{"formula": "monoclinic HfO2", "sg": "P21/c", "case": "Li on Hf's site, net spin 1 μB at charge 0 and 0 μB at charge -1", "xc": "DD-r2SCAN", "remark": "such values missed their lab check", "reorganization energy in charge state 0, from the optimized geometry of charge state -1 [eV]": 1.48, "Huang-Rhys parameter for charge state 0, from the relaxed geometry of charge state -1": 43, "ħω_eff, charge state q = 0, along the 0/-1 configuration coordinate [meV]": 30, "reorganization energy in charge state -1, from the optimized geometry of charge state 0 [eV]": 1.67, "Huang-Rhys parameter for charge state -1, from the relaxed geometry of charge state 0": 50, "ħω_eff, charge state q = -1, along the 0/-1 configuration coordinate [meV]": 30}